Calculations on a Sc-for-Zr substitution (site 2 of 2) in ordered Zr0.75Ti0.25N (space group R-3m) (1 in 12) with PBE yield a substitution energy of -0.5 eV.
Calculations on a B-for-N substitution (site 2 of 2) in HfNW (space group P31m) (1 in 9) with WC (remark: doubtful: it includes the strain energy of another functional's geometry) yield a substitution energy of 2.2 eV.